Computed values

DFT (r2SCAN) predicts that Nb<sub>4</sub>C<sub>3</sub>Si MAX phase (-3% uniaxial strain along [0001]) has a mean transverse strain of 0.994 %. DFT-PBE gives NaMgAs in P4/nmm (+0.75% uniaxial strain along [001]) a mean transverse strain of -0.171 %. DFT-PBEsol gives 4H-silicon carbide (+1.6% uniaxial strain along [1-100]) a mean transverse strain of -0.233 %. PBE+D3(BJ) gives In3GaSe3S in P3m1 (+2.4% uniaxial strain along [11-20]) a mean transverse strain of -0.660 %. rev-vdW-DF2 predicts that Pt5S7Se3 in P3m1 (+0.8% uniaxial strain along [1-100]) has a mean transverse strain of -0.351 %. DFT (r2SCAN) predicts that CaMg2Bi2 in P-3m1 (+1.5% uniaxial strain along [0001]) has a mean transverse strain of -0.282 %. r2SCAN+D3(BJ) predicts that SnSTe in P3m1 (+1% uniaxial strain along [0001]) has a mean transverse strain of -0.112 %. DFT (r2SCAN) predicts that YAl<sub>2</sub>Si<sub>2</sub> in P-3m1 (+2.4% uniaxial strain along [1-100]) has a mean transverse strain of -0.649 %. DFT-PBEsol predicts that WMoN in I4<sub>1</sub>md (-1% uniaxial strain along [110]) has a mean transverse strain of 0.339 %. DFT-PBEsol gives ilmenite TiFeO<sub>3</sub> in R-3 (+2% uniaxial strain along [0001]) a mean transverse strain of -0.544 %. DFT-PBE gives ScIn<sub>3</sub>O<sub>6</sub> in P-3m1 (-1.6% uniaxial strain along [11-20]) a mean transverse strain of 0.639 %. DFT-PBE predicts that Ba<sub>2</sub>ZrNbO<sub>6</sub> in P4/mmm (-3% uniaxial strain along [001]) has a mean transverse strain of 0.749 %. DFT (r2SCAN) gives bismuth dioxide (BiO<sub>2</sub>) in P4<sub>2</sub>/mnm (+1.2% uniaxial strain along [001]) a mean transverse strain of -0.466 %. DFT-PBE gives wurtzite copper(I) iodide (+1.6% uniaxial strain along [0001]) a mean transverse strain of -0.407 %. DFT-PBEsol gives Mg<sub>6</sub>N<sub>2</sub>PSb in P4/mmm (-2.4% uniaxial strain along [110]) a mean transverse strain of 0.452 %. DFT-PBE gives CdCuO<sub>2</sub> in R3m (+0.5% uniaxial strain along [0001]) (remark: doubtful) a mean transverse strain of -0.287 %. DFT (LDA) gives CsCeO<sub>2</sub> in P4/mmm (-1% uniaxial strain along [001]) a mean transverse strain of 0.101 %. DFT (r2SCAN) predicts that TaNbCN in P3m1 (+2.4% uniaxial strain along [0001]) has a mean transverse strain of -0.355 %. DFT-PBE predicts that HgSiNP in P3m1 (+0.75% uniaxial strain along [11-20]) has a mean transverse strain of -0.174 %. DFT-PBEsol predicts that ordered Sc<sub>0.5</sub>In<sub>0.5</sub>N in P-6m2 (+2.4% uniaxial strain along [0001]) has a mean transverse strain of -0.604 %. DFT-PBEsol predicts that ordered Sn<sub>0.1</sub>Si<sub>0.4</sub>Ge<sub>0.5</sub> in I-4m2 (+1% uniaxial strain along [001]) has a mean transverse strain of -0.274 %. DFT (r2SCAN) gives Ba<sub>2</sub>PbSnO<sub>6</sub> in P4/mmm (-0.5% uniaxial strain along [110]) a mean transverse strain of 0.113 %. DFT-PBE gives zircon-type lutetium orthovanadate (+4.5% uniaxial strain along [001]) a mean transverse strain of -1.304 %. PBE+D3(BJ) gives Pt<sub>3</sub>SSe<sub>5</sub> in P3m1 (-1% uniaxial strain along [11-20]) a mean transverse strain of 0.404 %. DFT-PBEsol gives Ru<sub>3</sub>Ir<sub>2</sub>Co in P-3m1 (+0.75% uniaxial strain along [0001]) a mean transverse strain of -0.125 %. DFT-PBEsol predicts that HfSi4C3Ge2 in I-4m2 (-3% uniaxial strain along [001]) has a mean transverse strain of 1.270 %. DFT (r2SCAN) predicts that ordered SrZr<sub>0.5</sub>Ti<sub>0.5</sub>O<sub>3</sub> in I4/m (-0.5% uniaxial strain along [001]) has a mean transverse strain of 0.145 %. DFT-PBEsol gives CaSnO3 in R-3 (+0.5% uniaxial strain along [0001]) a mean transverse strain of -0.107 %. DFT-PBE gives YbReMnSb<sub>2</sub> in P3m1 (+1.5% uniaxial strain along [0001]) a mean transverse strain of -0.604 %. DFT-PBEsol gives ordered Hf<sub>0.75</sub>Zr<sub>0.25</sub>O<sub>2</sub> in I-42m (-1% uniaxial strain along [001]) a mean transverse strain of 0.114 %. DFT-PBEsol predicts that copper gallium diselenide (CuGaSe<sub>2</sub>) in P4/mmm (+3% uniaxial strain along [001]) (remark: doubtful) has a mean transverse strain of -0.536 %. DFT-PBE predicts that Ga<sub>3</sub>NAs<sub>2</sub> in P3m1 (-0.5% uniaxial strain along [0001]) has a mean transverse strain of 0.115 %.